{"compound": "RbPdI₂Br₆", "space_group": "P1, no. 1", "method": "r2SCAN+rVV10", "electron mass (at 20° from the normal to the ab plane) [m_e]": 0.65, "electron mass (at 18° from b) [m_e]": 2.8, "electron mass (at 18° from the normal to the bc plane) [m_e]": 15}